Simulation summary

La2O3(0001) [P-3m1] covered by In(101) [I4/mmm] / r2SCAN+rVV10 with HSE06 band edges (remark: this method failed a lab check: a barrier's change between two metals on one substrate) / ΦBn: 2.06 eV / ΦBp: 3.22 eV